Task: estimate the DFT (r2SCAN) result for Cr4Mn2Ga3C3 [C2/c, monoclinic].
Answer: 3d-projected local density of states at the Fermi level per eV per chromium atom 0.48, 3d-projected local density of states at the Fermi level per eV per manganese atom 0.47, 4s-projected local density of states at the Fermi level per eV per gallium atom 0.028, 4p-projected local density of states at the Fermi level per eV per gallium atom 0.13 and 2p-projected local density of states at the Fermi level per eV per carbon atom 0.093

Q: What does DFT (r2SCAN) give for CrAu5 [Amm2, orthorhombic]?
A: The Cr-projected spin moment magnitude from a calculation with spin-orbit coupling is 3.74 μB.

Task: estimate the DFT (r2SCAN) result for Zr6RhSe2 [P-62m].
Answer: hyperbolic bandwidth 0.00 eV and average interband ε₂ between 800 and 2500 nm 46

Task: estimate the DFT (r2SCAN) result for SrO2 (strontium peroxide) [P42/mnm, tetragonal].
Answer: basal-plane hole effective mass 1.8 mₑ

Q: What does DFT (r2SCAN) give for Fe5NiRh6 [Cmmm, orthorhombic]?
A: The average Bader charge of Fe is 0.70 e, the average Bader charge of Ni is 0.16 e and the average Bader charge of Rh is -0.61 e.

Q: What does DFT (r2SCAN) give for ZrCu2Al4 [P21/m, monoclinic]?
A: The elastic stiffness constant C11 is 159 GPa, the elastic stiffness constant C12 is 68.3 GPa, the elastic stiffness constant C13 is 84.4 GPa, the elastic stiffness constant C22 is 241 GPa, the elastic stiffness constant C23 is 61.3 GPa and the elastic stiffness constant C33 is 230 GPa.

Task: estimate the DFT (r2SCAN) result for Ba4Ti11O26 [P1, triclinic].
Answer: bandgap pressure coefficient α_P 13.1 meV/GPa, calculated ∂E_g/∂(ln V) -1.49 eV and incompressibility K 114 GPa

Task: estimate the DFT (r2SCAN) result for Zr2Pd3Ag [P4mm, tetragonal].
Answer: bare plasma frequency ω_pl 4.06 eV, v_F,rms 6.02 ×10⁵ m/s, product of electrical resistivity ρ and carrier mean free path λ 18.4 ×10⁻¹⁶ Ω m², lowest free-carrier plasma energy 3.49 eV, max. plasma freq. 4.31 eV and ρλ product along the best axis 16.1 ×10⁻¹⁶ Ω m²

Task: estimate the DFT (r2SCAN) result for Sc16O15 [R-3m, rhombohedral].
Answer: average Bader volume of Sc 10.5 Å3 and average Bader volume of O 12.3 Å3

Q: What does DFT (r2SCAN) give for Ba2NiRhIn4 [Amm2, orthorhombic]?
A: The perceptual lightness L* is 73, the a* is 6, the colour coordinate b* is -1 and the C* is 6.

Q: What does DFT (r2SCAN) give for Pd5Se [Cmmm, orthorhombic]?
A: The absorption cross section per unit volume of a small sphere in water from 400 to 700 nm is 18 μm²/μm³ and the absorption cross section per unit volume of a small sphere in water from 700 to 1350 nm is 3.7 μm²/μm³.

Task: estimate the r2SCAN+rVV10 result for Re2OCl8 [C2/m, monoclinic].
Answer: average volume per atom 25 Å3/atom